Computed values

Q: What does DD-RSH-CAM give for Liᵢ in ScAl₇N₈ [Cm, No. 8] (an ordered alloy) (remark: this charge state isn't settled)?
A: The nearest-neighbor Li-N distance (charge state -1) is 1.90 Å.

Task: estimate the HSE result for Li on Al's site in YAl3N4 [Cm] (an ordered alloy, on the 2a site with 4 N neighbours at a mean 1.95 Å) (remark: this charge state isn't settled).
Answer: nearest-neighbor Li-N distance (charge state -2) 2.00 Å and Li off-site displacement, q = -2 0.03 Å